Q: What does DFT (r2SCAN) give for ZnTaNbO6 [P1]?
A: The density ρ is 6.17 g/cm^3, the energy relative to competing phases is 86 meV atom⁻¹ and the atomization energy per atom is 6.29 eV/atom.

Task: estimate the r2SCAN+U+rVV10 result for α-VO(SO4).
Answer: density ρ 3.52 g/cm^3 and energy relative to competing phases 11 meV atom⁻¹
Experimentally, it has a density of 3.36 g/cm³ (α, powder, X-ray density).